Simulation summary

ordered Ta$_{0.5}$Nb$_{0.5}$P (Pmm2, no. 25)
functional: PBEsol+DMFT
largest long-lived d-shell local moment in the paramagnetic state: 0.042 μB
max. d-shell μ$_{inst}$: 1.715 μB
QP mass enhancement: 1.044

D022 VAl$_3$, under biaxial strain of +0.5% in the (110) plane
functional: PBEsol+DMFT
largest long-lived d-shell local moment in the paramagnetic state: 0.155 μB
max. d-shell μ$_{inst}$: 1.850 μB
QP mass enhancement: 1.265

NiCu$_3$In$_2$ (P$\bar{3}$m1, no. 164)
functional: PBEsol+DMFT
largest long-lived d-shell local moment in the paramagnetic state: 0.053 μB
max. d-shell μ$_{inst}$: 0.941 μB
QP mass enhancement: 1.140

Zr$_3$IrCuNiAl$_3$ (P$\bar{6}$, no. 174)
functional: PBEsol+DMFT
largest long-lived d-shell local moment in the paramagnetic state: 0.023 μB
max. d-shell μ$_{inst}$: 0.977 μB
QP mass enhancement: 1.019

Ga$_2$FeAsS$_3$ (Cm, no. 8), cell parameters taken from Ga$_2$AlAsS$_3$
functional: PBEsol+DMFT
largest long-lived d-shell local moment in the paramagnetic state: 3.196 μB
max. d-shell μ$_{inst}$: 3.313 μB

ordered Hf$_{0.75}$Ti$_{0.25}$C (P4/mmm, no. 123)
functional: PBEsol+DMFT
largest long-lived d-shell local moment in the paramagnetic state: 0.053 μB
max. d-shell μ$_{inst}$: 1.474 μB
QP mass enhancement: 1.014

RuPdP (P4/nmm, no. 129), cell parameters taken from CoPdP
functional: PBEsol+DMFT
largest long-lived d-shell local moment in the paramagnetic state: 0.139 μB
max. d-shell μ$_{inst}$: 1.453 μB
QP mass enhancement: 1.134

LiNbFeSn (F-43m)
functional: PBEsol+DMFT
largest long-lived d-shell local moment in the paramagnetic state: 0.059 μB
max. d-shell μ$_{inst}$: 1.741 μB

NiWO$_4$ (P2/c, no. 13), under biaxial strain of +2% in the (001) plane
functional: PBEsol+DMFT
remark: not the ground state
largest long-lived d-shell local moment in the paramagnetic state: 1.867 μB
max. d-shell μ$_{inst}$: 1.906 μB

CaMnF$_6$ (R$\bar{3}$, no. 148), -4.5% [0001] uniaxial strain
functional: PBEsol+DMFT
largest long-lived d-shell local moment in the paramagnetic state: 2.940 μB
max. d-shell μ$_{inst}$: 3.090 μB

LaRuGeN (P4/nmm, no. 129)
functional: PBEsol+DMFT
largest long-lived d-shell local moment in the paramagnetic state: 0.141 μB
max. d-shell μ$_{inst}$: 1.476 μB
QP mass enhancement: 1.164

WMoS$_3$Se (P3m1, no. 156), +2.4% [0001] uniaxial strain
functional: PBEsol+DMFT
largest long-lived d-shell local moment in the paramagnetic state: 0.036 μB
max. d-shell μ$_{inst}$: 1.728 μB